Computed values

According to optB88-vdW, magnesium silicon arsenide [Pna2_1, No. 33] has a V/N of 24.5 A^3/atom.
At the mBEEF level, Br2 Cl2 Cs2 Sn1 [I4/mmm, No. 139] shows a V/N of 41.1 A^3/atom.
According to HSE06+D3(BJ), InAlSe2Te [Cm] (-0.8% biaxial strain in the (001) plane) has a density of states within about 0.2 eV of the Fermi energy of 0.047 states/eV per atom, a strain energy of 1.264 meV per atom and an avg. in-plane stress (+ = tension) of -1.068 GPa.
According to r²SCAN, As3 Ba1 W1 [C2/m, No. 12] (at p = 4.5 GPa) has a V/N of 26.5 A^3/atom.
According to WC, Br2 Cu2 Hg1 I2 [P1, No. 1] has a polycrystalline transverse sound velocity of 1.089 km/s and a Debye temperature from elastic constants of 118.0 K.
According to GGA-PBEsol, LaRh2Si2N [I4/mmm] has a density of states within about 0.2 eV of the Fermi energy of 0.378 states/eV per atom, a GH of 78.79 GPa, an E_Hill of 206.2 GPa, a C11 of 251.0 GPa, a C12 of 144.1 GPa and a C13 of 121.0 GPa.
At the GGA-PBEsol level, As1 O5 Ta1 [P4/nmm, No. 129] (-2.4% strain applied along the [110] axis) (remark: without LO-TO splitting) shows a maximum zone-center phonon frequency (no LO-TO splitting) of 999 1/cm.
According to GGA-PBEsol, Cu1 Ir1 Rh1 Ti1 [Pmmm, No. 47] (remark: without LO-TO splitting) has a maximum zone-center phonon frequency (no LO-TO splitting) of 241 1/cm.
According to HISS, Al1 Ga4 N5 [I-4, No. 82] has a me* of 0.26 mₑ.
At the LDA level, CaAl2O4 [P21/m] shows a calculated minimum direct band gap of 5.099 eV.
According to r²SCAN, Al1 Ba4 Ga3 O10 [Fmm2, No. 42] has a lowest ω_opt(Γ) (< 0 if imaginary) of -235.2 1/cm, a mean electronic dielectric constant ε∞ of 4.055 and a zero-frequency electronic refractive index (directional average) of 2.014.
At the LC-ωPBE level, HfSi3C4 [Amm2] (on the lattice of TiSi3C4) shows a calculated bandgap energy of 6.59 eV.